Within r²SCAN+U, NaNiRhCl6 in P-31c is found to have a nearest neighbours (Rh–Cl) of 2.35 Å, a nearest neighbours (Ni–Cl) of 2.41 Å and a nearest neighbours (Na–Cl) of 2.81 Å.
Within DFT-r2SCAN, Ta₅W₄Mo in P4/mmm is found to have an interband ε2 (0.5 eV) of 25, an interband ε2 (0.75 eV) of 22, an interband ε2 (1 eV) of 22, an interband ε2 (1.25 eV) of 23, an interband ε2 (1.5 eV) of 23 and an interband ε2 (2 eV) of 14.